First-principles data

Formula, System, Method, Remark, Result
β-Ga₂O₃, "Te_{O} defect, 4-fold Ga-coordinated O site, mean distance 2.01 Å, total magnetic moment 0 μB for q = +6 and 1 μB for q = +5, metastable configuration for q = +5", HISS, it has rearranged away from the named sites; the same atoms are lower as another defect; one charge is never the lowest (negative U); an unsure charge correction; such values missed their lab check, "relaxation energy (charge +6, from the geometry of charge +5) 2.16 eV"
the gas-phase ion-pair formation e⁻ + Ir(allyl)2 → Ir(allyl)⁺ + allyl⁻ + e⁻, -, CCSD(T)//ωB97X-D3(BJ), not checked against measurements, thermochemical threshold energy at 0 K 10.19 eV
the aqueous cleavage of the Ge-O bond of Ge(OH)F2-OGe(OH)3 (a cluster model of GeO2) by OH⁻, "3 further explicit waters, etchant at 1 mol/L, associative path", r2SCAN-D4/SMD//B3LYP-D4, "this method missed its lab check; in ωB97M-V/SMD it lies below a neighboring minimum, so is no barrier from that side", "Gibbs energy of the first transition state relative to the separated reactants (Ge-O forms, 25 °C) -32.3 kJ/mol; Gibbs energy of the second transition state relative to the separated reactants (H transfer, 25 °C) -35.1 kJ/mol; Gibbs energy of the third transition state relative to the separated reactants (2 H transfers, 25 °C) -53.2 kJ/mol"
reaction CHC(O)CHC(C)O* + O* → CC(O)CHC(C)O* + OH* on the Mo(111) surface, -, harmonic transition-state theory on optB88-vdW//rev-vdW-DF2, the same calculation in rev-vdW-DF2 missed its lab check on barriers, "log10 of the forward rate constant in s⁻¹ (200 °C, per site at unit coverages) 1.4; log10 of the forward rate constant in s⁻¹ (300 °C, per site at unit coverages) 3.5; log10 of the forward rate constant in s⁻¹ (400 °C, per site at unit coverages) 4.9; log10 of the backward rate constant in s⁻¹ (300 °C, per site at unit coverages) 9.8"
"Si(111), each top Si atom capped by one H, after adsorption of 10.4 H nm⁻²", "removal of one surface atom as SiH4(g), A = 1.15 nm² per surface cell", rev-vdW-DF2//r2SCAN+rVV10, "not checked against measurements; a rebuilt layer, which a real surface needn't reach; an upper bound", "removal energy (at the easiest site found, with any ligands taken from the surface) 3.70 eV"
the reaction CHCHCC* → C2H2* + C2* on Al/Ir-terminated IrAl(110), -, harmonic transition-state theory on rev-vdW-DF2, this method missed its lab check on barriers, "log10 of the forward rate constant in s⁻¹ (200 °C) -1.0; log10 of the forward rate constant in s⁻¹ (300 °C) 1.4; log10 of the forward rate constant in s⁻¹ (400 °C) 3.1; log10 of the backward rate constant in s⁻¹ (300 °C, per site at unit coverages) -0.2"
clean Co(0001) surface, "reaction Zr(NMe2)4 → C8H23N4Zr* + H* (by C-H scission; Zr(NMe2)4 = tetrakis(dimethylamido)zirconium), slab cell with a surface area of 0.84 nm²", r2SCAN+rVV10, this method missed its lab check on barriers; crowded by its periodic images, activation barrier (from the adsorbed state) 0.63 eV; transition-state energy (relative to the separated reactants) -2.13 eV
amorphous indium gallium zinc oxide with an atomic ratio of In:Ga:Zn = 10:1:1, "O atom (bonded to 3 In; 3.31 Å from the defect) at an O vacancy holding one H (charge -1; as H on metal; the missing O was bonded to 3 In; nearest metals In at 2.1 Å, In at 2.1 Å, In at 3.1 Å, In at 3.6 Å and Ga at 3.7 Å)", HSE06 on r2SCAN geometries, "such values missed their lab check; a learned potential made the glass; it may ionize in a larger cell; metals trap two of the electrons, and in HSE06 such forms are almost never as stable as charge +1; includes a lasting rearrangement of the glass", quadrupole coupling C_Q of ¹⁷O 4.62 MHz